DFT results

| formula | symmetry | functional | volume [A^3/atom] |
|---|---|---|---|
| HfAlS | P4/nmm | GGA-PBEsol | 17.4 |